Calculated properties

- wurtzite GaN (space group P63mc), O on N's site next to a vacancy of Ga, charge 0, spin 1, about Cs symmetry, nucleus: Ga with 4 N at 1.92 to 1.95 Å, 1.92 Å from the atom with the most spin, mean of 2 alike, the higher in isotropic coupling's size of 2 such: r2SCAN on HSE06 geometries (remark: the ground state is unsure) ⁶⁹Ga quadrupolar coupling constant CQ 10.7 MHz, integrated spin magnetization in the atom's Voronoi volume -0.007 electrons